Crystal & Symmetry & Case & Method & Remark & E$_{vac}$ − E$_{VBM}$ [eV] & expt. \\
\hline
NaKTeBr$_6$ (11$\bar{2}$0) & P312 & 14.7-Å-thick slab & r2SCAN+rVV10 & - & 6.31 & - \\
HfO$_2$ (010) & C2/m & 11.8-Å-thick slab & r2SCAN meta-GGA & - & 6.77 & - \\
ZrSnS4 & P21 & (100) surface, 6.2 Å film & HSE06 hybrid DFT & - & 7.34 & - \\
Cu$_2$TlCsCl$_4$ (010) & I222 & 11.9-Å-thick slab & r2SCAN meta-GGA & - & 5.39 & - \\
ZrBaP$_2$ (11$\bar{2}$0) & R$\bar{3}$m & 7.8-Å-thick slab & r2SCAN meta-GGA & - & 3.43 & - \\
LiUN2 & I41/amd & (001) surface, 16.5 Å film & HSE06 hybrid DFT & - & 3.08 & - \\
BeK$_2$Rb$_2$As$_2$ (11$\bar{2}$0) & R$\bar{3}$m & 11.4-Å-thick slab & HSE06 hybrid DFT & - & 2.85 & - \\
B2CS & I-42d & (110) surface, 10.2 Å film & HSEsol & - & 5.69 & - \\
BiCuSrS$_3$ (010) & P2$_1$/m & 5.9-Å-thick slab & DFT (PBEsol) & - & 4.37 & - \\
SnCsF$_3$ (010) & Pnma & 4.5-Å-thick slab & DFT-LDA & - & 5.79 & - \\
AuCaP (11$\bar{2}$0) & P6$_3$/mmc & 4.2-Å-thick slab & r2SCAN meta-GGA & - & 4.06 & - \\
CuAlSeTe & Cc & (010) surface, 16.3 Å film & mTASK & - & 5.06 & - \\
CdMgI$_4$ & P2/m & free-standing 2D crystal, layer count 1 & r2SCAN+D3(BJ) & - & 6.62 & - \\
Ga$_2$GeTe (110) & I$\bar{4}$2d & 16.8-Å-thick slab & vdW-DF2 & - & 4.82 & - \\
K2PbSnAs2 & P3m1 & (11-20) surface, 4.2 Å film & HISS+SOC & - & 3.90 & - \\
NiSrTeO$_6$ (11$\bar{2}$0) & P312 & 7.5-Å-thick slab & HSE06 hybrid DFT & doubtful: the cells may be in different spin or electronic states, so their differences needn't come from the stated change & 7.39 & - \\
Ag2Se & Pnma & (100) surface, 10.5 Å film & TM & doubtful: the cells may differ in a second way, such as a distortion that only some of them made, so their differences needn't come from the stated change & 5.32 & - \\
GeTe2 & I-42d & (110) surface, 10.3 Å film & DFT-LDA & - & 5.24 & - \\
TaBa$_2$Li$_3$N$_4$ (001) & C2/c & 14.4-Å-thick slab & r2SCAN meta-GGA & - & 3.01 & - \\
γ-PdCl$_2$ & P2$_1$/c & free-standing 2D crystal, 2-layer & mTASK & - & 6.73 & - \\
Li4SrBi2 & R-3m & (11-20) surface, 7.2 Å film & HSE12+SOC & - & 3.98 & - \\
NiPSe$_3$ & C2/m & free-standing 2D crystal, 2-layer & r2SCAN meta-GGA & not the ground state & 5.19 & - \\
HfBaP$_2$ (11$\bar{2}$0) & R$\bar{3}$m & 7.8-Å-thick slab & mTASK & - & 3.01 & - \\
SnO$_2$ & P$\bar{3}$m1 & free-standing 2D crystal, 2-layer & rev-vdW-DF2 & - & 8.50 & SnO2 (P42/mnm): ionisation energy 7.9 eV \\